Computed values

When the γ-line for a rigid shift of 1/2[1-10] on the (111) plane of BAs [F-43m] (shuffle set) is calculated with r2SCAN, the magnitude of the slip vector is 3.383 Å. We ran r2SCAN on the γ-line for a rigid shift of 1/6[-1-12] on the (111) plane of HfN [Fm-3m] and found that its magnitude of the slip vector is 1.848 Å. When slip by 1/6[11-2] on (111) in GaAs [F-43m] (in the glide set, under 3% tensile strain along the plane's normal, counting the work against that constant stress) is calculated with r2SCAN, the magnitude of the slip vector is 2.314 Å. When the γ-line for a rigid shift of 1/3[11-20] on the (0001) plane of AlTi2N [P63/mmc] (d = 2.24 Å between the atomic planes on either side of the cut) is calculated with r2SCAN, the magnitude of the slip vector is 2.977 Å.